| Crystal | System | Method | Remark | Result |
|---|---|---|---|---|
| the reaction Al(C2H5)2(EtCp)* → Al(C2H5)(EtCp)* + C2H5* on Al-terminated RuAl(100) | - | optB88-vdW//rev-vdW-DF2 | the same calculation in rev-vdW-DF2 missed its lab check; an adsorbate's ring lies on the surface, and has nearly left its metal | energy barrier for the surface reaction from the adsorbed initial state 0.67 eV |
| elementary step Si₂H₆* → SiH₃SiH₂* + H* on the Si termination of Mo₃Si(110) at 7.4 nm⁻² Br precoverage | 1.35 nm² cell | optB88-vdW//rev-vdW-DF2 | the same calculation in rev-vdW-DF2 missed its lab check on clean surfaces' barriers; the layer rearranges into a higher form than its reference, and a lower one may exist | energy barrier for the surface reaction from the adsorbed initial state 1.11 eV; Ea,app (from the gas-phase reactant) 0.70 eV |
| dissociation of adsorbed CHOH to adsorbed CH and OH on Sc/Si-terminated ScSi(010) (c < a < b setting) | - | rev-vdW-DF2 | this method missed its lab check | energy barrier for the surface reaction from the adsorbed initial state 0.12 eV |
| dissociation of adsorbed CH₃OH into adsorbed CH₃ and OH on Ru(0001) with 1.3 cyclopentadienyl (Cp) per nm² already adsorbed | 1.59 nm² cell | r²SCAN+rVV10//rev-vdW-DF2 | the same calculation in rev-vdW-DF2 missed its lab check on clean surfaces' barriers; a structure isn't fully relaxed; a lower path, on which other bonds change too, may exist | energy barrier for the surface reaction from the adsorbed initial state 1.42 eV; reverse Ea relative to isolated adsorbed products 2.51 eV; Ea,app (from the gas-phase reactant) 0.59 eV |
| surface reaction CH₂NCHCH_ads → CHCHN_ads + CH₂_ads on Ni₂Al₃(101̄1), Al termination | - | optB88-vdW//rev-vdW-DF2 | the same calculation in rev-vdW-DF2 missed its lab check | energy barrier for the surface reaction from the adsorbed initial state 1.13 eV |
| the reaction IrCl(CO)3* → IrCl(CO)2* + CO* on Si-terminated IrSi(011) (axes b < a < c) precovered with 7.6 Cl per nm² | 1.57 nm² cell | optB88-vdW//rev-vdW-DF2 | the same calculation in rev-vdW-DF2 missed its lab check on clean surfaces' barriers; a bond is so stretched that an adsorbate may be little more than its pieces; the layer rearranges into a higher form than its reference, and a lower one may exist; an adsorbed state may be short-lived; it may split as it lands | energy barrier for the surface reaction from the adsorbed initial state 0.52 eV |
| the reaction SiClI* → SiI* + Cl* on Mo/Si-terminated tetragonal MoSi2(110) | - | optB88-vdW//rev-vdW-DF2 | the same calculation in rev-vdW-DF2 missed its lab check | energy barrier for the surface reaction from the adsorbed initial state 0.43 eV |
| reaction Cu(acac)2* → Cu(CH3C(O)CHC(CH2)O)(acac)* + H* on Al/Cu-terminated η2-CuAl(001) (axes b < c < a) | acac: acetylacetonate | optB88-vdW//rev-vdW-DF2 | the same calculation in rev-vdW-DF2 missed its lab check; it probably has a faster way to split | energy barrier for the surface reaction from the adsorbed initial state 0.64 eV; Ea,app (from the gas-phase reactant) -4.06 eV |